SmPd2Au3 (space group P6/mmm) by r²SCAN -> formation energy -0.57 eV/atom